Compound & Symmetry & Functional & Remark & Result & measured \\
\hline
Na8SnP4 & Fd-3m & r2SCAN & - & largest phonon frequency in the Brillouin zone 314 cm-1; highest zone-centre LO frequency 314 cm-1; ⟨ω$_{ph}$⟩ 165 cm-1; Θ$_D$ from the first moment of the phonon DOS 316 K; largest gap in the phonon spectrum 26 cm-1; ZPE 30.6 meV atom⁻¹ & - \\
orthorhombic AgCuSbO$_4$ & Imma, No. 74 & r2SCAN & may be too low, without LO-TO splitting & largest phonon frequency in the Brillouin zone 633 cm-1 & - \\
tetragonal Sm$_2$Mo$_2$O$_7$ & I4$_1$/a, No. 88 & r2SCAN+U & - & largest phonon frequency in the Brillouin zone 726 cm-1; ⟨ω$_{ph}$⟩ 333 cm-1; Θ$_D$ from the first moment of the phonon DOS 639 K; largest gap in the phonon spectrum 58 cm-1; ZPE 61.9 meV atom⁻¹; specific heat capacity at constant volume c$_V$ (T = 298 K) 0.357 J/g·K & - \\
orthorhombic DyGa & Cmcm, No. 63 & r2SCAN & - & largest phonon frequency in the Brillouin zone 203 cm-1; ⟨ω$_{ph}$⟩ 117 cm-1; Θ$_D$ from the first moment of the phonon DOS 224 K; largest gap in the phonon spectrum 21 cm-1; ZPE 21.7 meV atom⁻¹; specific heat capacity at constant volume c$_V$ (T = 298 K) 0.209 J/g·K & - \\
hexagonal CaBi$_4$Si$_3$O$_{13}$ & P6$_3$, No. 173 & r2SCAN & - & largest phonon frequency in the Brillouin zone 1022 cm-1; ⟨ω$_{ph}$⟩ 381 cm-1; Θ$_D$ from the first moment of the phonon DOS 730 K; largest gap in the phonon spectrum 255 cm-1; ZPE 70.8 meV atom⁻¹; specific heat capacity at constant volume c$_V$ (T = 298 K) 0.332 J/g·K & - \\
orthorhombic thulium orthoferrite & Pnma, No. 62 & r2SCAN+U & - & largest phonon frequency in the Brillouin zone 657 cm-1; ⟨ω$_{ph}$⟩ 334 cm-1; Θ$_D$ from the first moment of the phonon DOS 642 K; largest gap in the phonon spectrum 15 cm-1; ZPE 62.2 meV atom⁻¹; specific heat capacity at constant volume c$_V$ (T = 298 K) 0.360 J/g·K & - \\
sphalerite zinc telluride & - & r2SCAN+rVV10 & - & largest phonon frequency in the Brillouin zone 208 cm-1; highest zone-centre LO frequency 208 cm-1; ⟨ω$_{ph}$⟩ 129 cm-1; Θ$_D$ from the first moment of the phonon DOS 247 K; largest gap in the phonon spectrum 19 cm-1; ZPE 24.0 meV atom⁻¹ & zone-centre LO phonon 25.5 meV (300 K), Debye temperature 226 K (sphalerite, 0 K) \\
monoclinic K$_3$Cr$_{11}$S$_{18}$ & C2/m, No. 12 & r2SCAN & - & largest phonon frequency in the Brillouin zone 399 cm-1; highest zone-centre LO frequency 395 cm-1; ⟨ω$_{ph}$⟩ 237 cm-1; Θ$_D$ from the first moment of the phonon DOS 456 K; largest gap in the phonon spectrum 0 cm-1; ZPE 44.2 meV atom⁻¹ & - \\
tetragonal Fe$_8$Co & I4/mmm, No. 139 & r2SCAN & - & largest phonon frequency in the Brillouin zone 312 cm-1; ⟨ω$_{ph}$⟩ 222 cm-1; Θ$_D$ from the first moment of the phonon DOS 427 K; largest gap in the phonon spectrum 0 cm-1; ZPE 41.4 meV atom⁻¹; specific heat capacity at constant volume c$_V$ (T = 298 K) 0.402 J/g·K & - \\
Zn2CoO4 & P4122 & r2SCAN+U & - & largest phonon frequency in the Brillouin zone 681 cm-1; ⟨ω$_{ph}$⟩ 368 cm-1; Θ$_D$ from the first moment of the phonon DOS 705 K; largest gap in the phonon spectrum 0 cm-1; ZPE 68.4 meV atom⁻¹; specific heat capacity at constant volume c$_V$ (T = 298 K) 0.520 J/g·K & - \\
tetragonal thorium tetrachloride & I4$_1$/a, No. 88 & r2SCAN+rVV10 & - & largest phonon frequency in the Brillouin zone 299 cm-1; ⟨ω$_{ph}$⟩ 163 cm-1; Θ$_D$ from the first moment of the phonon DOS 313 K; largest gap in the phonon spectrum 8 cm-1; ZPE 30.4 meV atom⁻¹; specific heat capacity at constant volume c$_V$ (T = 298 K) 0.314 J/g·K & - \\
triclinic Hf$_7$ZrO$_{16}$ & P1, No. 1 & r2SCAN & - & largest phonon frequency in the Brillouin zone 789 cm-1; highest zone-centre LO frequency 789 cm-1; ⟨ω$_{ph}$⟩ 368 cm-1; Θ$_D$ from the first moment of the phonon DOS 706 K; largest gap in the phonon spectrum 0 cm-1; ZPE 68.5 meV atom⁻¹ & - \\
orthorhombic Cu$_2$ZnSnTe$_2$Se$_2$ & Fmm2, No. 42 & r2SCAN+rVV10 & may be too low, without LO-TO splitting & largest phonon frequency in the Brillouin zone 223 cm-1 & - \\
rhombohedral AgNiF$_3$ & R$\bar{3}$c, No. 167 & r2SCAN+U & - & largest phonon frequency in the Brillouin zone 520 cm-1; ⟨ω$_{ph}$⟩ 224 cm-1; Θ$_D$ from the first moment of the phonon DOS 429 K; largest gap in the phonon spectrum 11 cm-1; ZPE 41.6 meV atom⁻¹; specific heat capacity at constant volume c$_V$ (T = 298 K) 0.495 J/g·K & - \\
hexagonal Na$_3$Ca$_3$AlSb$_4$ & P6$_3$mc, No. 186 & r2SCAN+rVV10 & - & largest phonon frequency in the Brillouin zone 325 cm-1; highest zone-centre LO frequency 325 cm-1; ⟨ω$_{ph}$⟩ 139 cm-1; Θ$_D$ from the first moment of the phonon DOS 266 K; largest gap in the phonon spectrum 37 cm-1; ZPE 25.8 meV atom⁻¹ & - \\
cubic MgCd$_3$Se$_4$ & P$\bar{4}$3m, No. 215 & r2SCAN+rVV10 & - & largest phonon frequency in the Brillouin zone 300 cm-1; highest zone-centre LO frequency 299 cm-1; ⟨ω$_{ph}$⟩ 141 cm-1; Θ$_D$ from the first moment of the phonon DOS 271 K; largest gap in the phonon spectrum 76 cm-1; ZPE 26.2 meV atom⁻¹ & - \\